NiCoGeO₄ [No. 74] / r2SCAN+U / r.m.s. amplitude of vibration of nickel parallel to the a axis at 298 K 0.065 Å / u_rms(Ni) along b at 298 K 0.062 Å / root-mean-square displacement of nickel along the c axis at 298 K 0.064 Å / r.m.s. amplitude of vibration of cobalt parallel to the a axis at 298 K 0.063 Å / u_rms(Co) along b at 298 K 0.068 Å / root-mean-square displacement of cobalt along the c axis at 298 K 0.066 Å